Calculations on CaEuAuAs (#216) with r2SCAN yield a net moment of 1.75 μB per atom.
Calculations on Ca2FeNpO6 (P-1) with r2SCAN+U yield an energy of formation of -2.98 eV per atom.
With r2SCAN, we obtain for Na8SnSi6O18 (#166) an energy above hull of 0.0 meV/atom, a cohesive energy of 5.36 eV/atom, a density of 3.18 g/cm³ and a formation energy with spin-orbit coupling of -2.602 eV/atom.
Calculations on Ag2Fe(BO3)2 (P-1) with r2SCAN+U yield a volume of 10.7 Å³ per atom.
With r2SCAN, we obtain for LuPdZn (#189) a quadrupole coupling size (Zn) of 2.78 MHz and a highest NQR line (Zn) of 0.749 MHz.
Calculations on BaAg4Au8 (#139) with r2SCAN yield an energy of formation of -0.20 eV per atom.
With r2SCAN, we obtain for YMg2Au3 (P-3m1) a calculated band gap with spin-orbit coupling of 0.00 eV.
Calculations on CaAg6Sn6 (#71) with r2SCAN yield a reflectance (450 nm) of 67 %, a reflectance (550 nm) of 71 %, a reflectance (633 nm) of 71 % and a reflectance (650 nm) of 70 %.
With r2SCAN, we obtain for FrTlF2 (#12) a density of 7.29 g/cm³.
With r2SCAN+rVV10, we obtain for La3RhBi (#63) a field gradient Vzz (Rh) of 6.99 ×10²¹ V/m², a field gradient's asymmetry (Rh) of 0.96, a field gradient Vzz (Bi) of -6.90 ×10²¹ V/m², a field gradient's asymmetry (Bi) of 0.26, a quadrupole coupling size (Bi) of 70.4 MHz and a highest NQR line (Bi) of 11.7 MHz.
With r2SCAN, we obtain for Pd5Pt6In (#71) a calculated band gap of 0.00 eV.
Calculations on BaCF (C2/m) with r2SCAN yield an elastic constant (C11) of 80.9 GPa, an elastic constant (C12) of 35.0 GPa, an elastic constant (C13) of 40.9 GPa, an elastic constant (C22) of 74.9 GPa, an elastic constant (C23) of 28.9 GPa and an elastic constant (C33) of 73.0 GPa.
With r2SCAN+rVV10, we obtain for La6Si2SbTe3 (C2/m) a plasma frequency of 2.55 eV, a rms Fermi velocity of 5.89 ×10⁵ m/s, a resistivity times mean free path of 46.1 ×10⁻¹⁶ Ω m², a lowest plasma frequency of 2.20 eV, a highest plasma frequency of 2.84 eV and a resistivity times mean free path along best axis of 38.8 ×10⁻¹⁶ Ω m².
With r2SCAN+rVV10, we obtain for C15H18O5 (#4) an electron mass (along b) of 12 m_e and an electron mass (at 2° from [101]) of 16 m_e.
With r2SCAN+rVV10, we obtain for C14H20BN (#11) an electrons per atom (filled shells, N 2p) of 3.3 and a band centre from the valence band top (filled shells, N 2p) of -6.19 eV.
Calculations on Tb12Re5C15 (P-62m) with r2SCAN yield an interband ε2 (3 eV) of 12 and an interband ε2 (5 eV) of 7.7.